[r2SCAN+rVV10] bcc W(110) / one sheet of 2H-MoS2 / bcc W(110) junction, stacking order bottom→top, 6:5:6 surface-cell matching, strains up to 1.2%, each layer's close-packed direction rotated by 19°, then 19°, relative to the one beneath, sheet aligned by its zigzag rows (remark: an idealized interface): net Bader charge per unit area of the lower W = 4.1 e/nm², net Bader charge per area of the 2H-MoS2 = -8.2 e/nm², net Bader charge per unit area of the upper W = 4.1 e/nm²